| Compound | Case | Theory | Remark | Result |
|---|---|---|---|---|
| H interstitial in amorphous In-Sn-O (In:Sn = 9:1) | N = 153 atoms, sample 2 | r2SCAN | a learned potential made the glass; not checked against measurements | mean energy over all O sites, relative to the most stable form found (charge +1) 0.74 eV; standard deviation of the energy over all O sites (charge +1) 0.38 eV |
| amorphous InZnO_x (In/Zn = 1/2) | O atom (bonded to 2 In and 2 Zn; 2.96 Å from the defect) at an O vacancy holding one H (charge -1; as H on metal; the missing O was bonded to 2 In and 2 Zn; nearest metals Zn at 1.9 Å, In at 2.1 Å, In at 2.3 Å, Zn at 2.7 Å and Zn at 3.2 Å) | HSE06 on r2SCAN geometries | such values missed their lab check; a learned potential made the glass; it may ionize in a larger cell; metals trap two of the electrons, and in HSE06 such forms are almost never as stable as charge +1 | quadrupole coupling C_Q of ¹⁷O 1.72 MHz |
| bare Al(111) | ordered monolayer of the thiol C11H24OS (R-SH → RS* + ½ H2, R = 11-hydroxyundecyl), 3.63 molecules per nm², 1 per cell | optB88-vdW on rev-vdW-DF2 geometries | this kind of calculation missed its lab check; such changes were mostly too negative; noisy by about 0.05 eV; a thicker slab binds a little more weakly | change in work function on coating -1.23 eV |
| amorphous GaZnO_x (Ga/Zn = 2/1) | Zn atom (bonded to 4 O and 1 H; to 5 O without the defect; 2.00 Å from the defect) at an O vacancy holding one H (charge -1; as H on metal; the missing O was bonded to 2 Ga and 1 Zn; nearest metals Ga at 1.7 Å, Zn at 2.0 Å, Ga at 2.5 Å, Zn at 3.0 Å and Ga at 3.1 Å) | LAK on r2SCAN geometries | such values missed their lab check; a learned potential made the glass; metals trap two of the electrons | quadrupole coupling C_Q of ⁶⁷Zn 33.5 MHz |
| α-cristobalite SiO2(101) surface with 4.9 single silanol groups per nm² | band of the bend of OH bonded to Hf and Si (one mode per cell) at the reacting site before the step O-HfCl3* + H2O2 → O-HfCl2(OOH)* + HCl (earlier: HfCl4 binds at O-H and loses Cl as HCl), cell area 1.6 nm² | rev-vdW-DF2 | not checked against measurements | infrared intensity (per cell, field normal to the surface) 110 km/mol |
| ZrO2/SiO2 (IL)/Si(001) | O atom (bonded to 2 Si at 1.60 to 1.68 Å with an angle of 146°; 2.5 Å from the defect's centre; at the Si/SiO2 interface at the channel's upper face) at interstitial H (charge +1; 0.9 Å into the Si from the Si/SiO2 interface at the channel's upper face) in a stack | HSE06 ΔSCF | atoms' shifts narrowly missed their lab check; one small model of the interface | core-level O 1s binding-energy shift (relative to the mean line inside the amorphous SiO2 on the channel's upper face without the defect) -0.03 eV |
| AlSb (F-43m) with Ge on 1.56% of the Sb sites (2.7×10²⁰ cm⁻³) | periodic array of neutral dopants, at the undoped r2SCAN+rVV10 lattice, no spin-orbit coupling | LAK on r2SCAN geometries | not checked against measurements | energy of the conduction valley at L relative to the band edge (undoped host) 0.216 eV; change on doping in the energy of the conduction valley at L relative to the band edge -0.005 eV; energy of the conduction valley at Γ relative to the band edge (undoped host) 0.706 eV; change on doping in the energy of the conduction valley at Γ relative to the band edge -0.017 eV |
| EtCp adsorbed on Al-terminated Ni2Al3(10-11) | - | rev-vdW-DF2 | this method missed its lab check | formation energy (against CH4(g) and H2(g)) 5.29 eV |